Simulation summary

gas-phase dissociative ionization e⁻ + CoCp(chd) → Co(chd)⁺ + Cp + 2 e⁻, chd: 1,3-cyclohexadiene | r²SCAN-D4//ωB97X-D3(BJ) (remark: not checked against measurements) | thermochemical onset at 0 K 10.54 eV
elementary step Si2H6* → 2 SiH3* on a CoSi2(111) slab with Si termination and 6.3 CH2CHCH2/nm² precoverage, cell cross-section 1.12 nm^2 | harmonic transition-state theory on r²SCAN+rVV10//rev-vdW-DF2 (remark: the same calculation in rev-vdW-DF2 missed its lab check on clean surfaces' barriers; the surface itself rearranges; the layer rearranges into a higher form than its reference, and a lower one may exist; the search may have missed a lower arrangement of the layer; no saddle, and the path may rise further) | log10 of the reverse rate coefficient in s⁻¹ per surface site at 300 °C, for unit coverages of the reacting species 1.2
GaN, F(N)-Mn(Ga) associate, M_tot = 4 μ_B at q = +2, M_tot = 5 μ_B at q = +1 | r²SCAN (remark: such energies were too low in their lab check) | E_em^vert (e⁻ capture, initial q = +2) 1.12 eV | vertical photoionisation energy for hole release from charge state +2 1.24 eV
unterminated amorphous Al2O3, one impact of a neutral 15 eV Ar atom, polar angle 0°, aim offset 0.1 Å from the middle of the largest open gap between the top atoms, incoming line 0.60 Å from O (1.6 Å below top) and 1.78 Å from Al (1.7 Å below top), 0 K substrate, depths below the host's highest atom, negative above it | r²SCAN molecular dynamics (remark: one trajectory, not a mean; a learned potential made the glass) | ΔE_pot at 1.3 fs -0.03 eV | ΔE_pot at 8.9 fs 0.12 eV | ΔE_pot at 16.7 fs 1.62 eV | ΔE_pot at 25.7 fs 5.60 eV | ΔE_pot at 42.9 fs 8.28 eV | ΔE_pot at 77.6 fs 10.07 eV
BCl3 on a free-standing MoSe2 monolayer, adsorbed as the whole molecule, 0.66 per square nanometre | r²SCAN+rVV10 (remark: not checked against measurements) | ΔE_ads (negative means binding) -0.36 eV
amorphous In-Zn oxide (In:Zn = 1:1), O atom (neighbours Zn at 1.97 Å (which has 4 O), Zn at 2.02 Å (4 O), In at 2.15 Å (5 O), In at 2.32 Å (5 O)), defect-free, quenched sample 5 | LAK ΔSCF on r²SCAN geometries (remark: not checked against measurements; a learned potential made the glass) | ΔBE(O 1s) relative to the O mean in the defect-free film 0.15 eV
the aqueous cleavage of the Ge-Si bond of Ge(SiH3)(OH)2-SiH3 (a cluster model of SiGe) by HF, 6 further explicit waters, etchant at 1 mol/L, associative path | ωB97M-V/SMD//B3LYP-D4 (remark: this method missed its lab check; ωB97M-V's barriers for Ge and SiGe are far above those from measured etch rates) | Δ‡G at 25 °C (greatest increase from the reactants or any preceding local minimum) 146.7 kJ/mol | log₁₀(k_TST/s⁻¹) per bond (25 °C, [etchant] = 1 M) -12.9 | log_10 of the second-order transition-state theory rate constant per bond in M⁻¹ s⁻¹ (25 °C, dilute limit) -12.9
elementary step Al(CH3)* → Al* + CH3* on the (111) surface of platinum | rev-vdW-DF2 (remark: this method missed its lab check; a much lower path may exist) | energy barrier for the surface reaction from the adsorbed initial state 1.13 eV
amorphous In-Ga-Zn oxide (In:Ga:Zn = 2:1:3), Ga atom (bonded to 5 O; 2.71 Å from the defect) at interstitial H (charge +1; as a hydroxyl; nearest metals Zn at 2.4 Å, Zn at 2.5 Å, In at 2.5 Å, Ga at 2.7 Å and In at 2.7 Å) | HSE06 on r²SCAN geometries (remark: such values missed their lab check; a learned potential made the glass; includes a lasting rearrangement of the glass; the sign means little, as η is near 1) | ⁷¹Ga quadrupolar coupling constant C_Q 15.2 MHz
CaF2 (space group Fm-3m), O on F's site, net spin 0 μB at charge +1 and 1 μB at charge 0 | r²SCAN | mass-weighted structural difference ΔQ = (Σ m_i ΔR_i²)^½ between charge states +1 and 0 5.60 amu^½ Å | maximum ionic displacement between the +1 and 0 charge states 0.95 Å
initially bare cubic TaN(100), after adsorbing 20.8 F per nm², removal of one surface atom as TaF2(g), 0.77 nm² cell | rev-vdW-DF2//r²SCAN+rVV10 (remark: not checked against measurements; a rebuilt layer, which a real surface needn't reach; an upper bound; r2SCAN+rVV10's magnetism here may be an artefact; the slab may be too thin; the starting surface has a lower form) | E_removal (easiest site found, any ligands from the surface) 5.69 eV
aqueous conversion of [Ce(O2)(H2O)7]²⁺ (distorted tricapped trigonal prismatic, singlet, ligand bound by 2 O) to [Ce(O2)(H2O)6]²⁺ (dodecahedral, singlet, ligand bound by 2 O), balanced by liquid water; ligand, in any protonation state: peroxide | PBE0-D3(BJ)/SMD//B3LYP-D4 with no outer waters (remark: not checked against measurements) | standard-state Gibbs free energy change (25 °C) -10.4 kJ/mol
AlN, Ru(Al), charge -2, spin 3/2, about C3v symmetry, nucleus: Al with 4 N at 1.82 to 1.91 Å, 3.27 Å from the atom with the most spin, mean of 3 alike | r²SCAN on HSE06 geometries | ²⁷Al quadrupolar coupling constant -5.39 MHz | Voronoi spin population of the atom 0.009 electrons
amorphous In-Ga oxide (In:Ga = 1:5), In atom (bonded to 6 O; 3.77 Å from the defect) at an O vacancy holding one H (charge -1; as H on metal; the missing O was bonded to 1 In and 2 Ga; nearest metals In at 1.8 Å, Ga at 2.0 Å, Ga at 2.2 Å, Ga at 3.3 Å and Ga at 3.5 Å) | LAK on r²SCAN geometries (remark: such values missed their lab check, which had only other elements; a learned potential made the glass; metals trap two of the electrons, and in HSE06 such forms are almost never as stable as charge +1) | ¹¹⁵In quadrupolar coupling constant C_Q -182 MHz
gas-phase dissociation Hf(NMe2)3(OAc)⁻ → Hf(NMe2)3⁻ + OAc | ωB97M-V//ωB97X-D3(BJ) (remark: not checked against measurements; the ion is at best metastable) | dissociation energy at 0 K 5.68 eV
(100) surface of δ-ZnCl2, reaction Zn* + 2 Cl* + 2 Htfac(g) → Zn vacancy + Zn(tfac)2(g) + 2 HCl(g) (tfac = trifluoroacetylacetonate) at a top Zn atom (originally bonded to 4 Cl), 1.82 nm^2 surface supercell | rev-vdW-DF2//r²SCAN+rVV10 (remark: r2SCAN+rVV10 missed its lab check on which materials etch) | ΔE_rxn per atom removed (overall reaction) 2.59 eV